Computed values

r2SCAN gives La6RuRhPt2 in R3, No. 146 a 400–700 nm absorption cross section per volume of a sphere in water in the small-particle limit of 16 μm²/μm³ and a 700–1350 nm absorption cross section per volume of a sphere in water in the small-particle limit of 5.6 μm²/μm³.
r2SCAN predicts that CaC2-type yttrium dicarbide has a 400–700 nm absorption cross section per volume of a sphere in water in the small-particle limit of 81 μm²/μm³ and a 700–1350 nm absorption cross section per volume of a sphere in water in the small-particle limit of 1.3 μm²/μm³.
r2SCAN predicts that Y3Cu4Si4 in Immm, No. 71 has a 400–700 nm absorption cross section per volume of a sphere in water in the small-particle limit of 12 μm²/μm³ and a 700–1350 nm absorption cross section per volume of a sphere in water in the small-particle limit of 4.9 μm²/μm³.
r2SCAN gives Zr3ZnC in Cmcm, No. 63 a 400–700 nm absorption cross section per volume of a sphere in water in the small-particle limit of 18 μm²/μm³ and a 700–1350 nm absorption cross section per volume of a sphere in water in the small-particle limit of 5.8 μm²/μm³.